First-principles data

Within r2SCAN, for its lowest face, LaPrHo2Sb2Se2 (space group #139) is found to have a surface energy γ of 0.52 J m-2 and a workfunction ϕ of 2.98 eV.
Within r2SCAN, for its lowest face, CsZr9Bi6N6 (space group #157) is found to have a surface energy γ of 0.22 J m-2.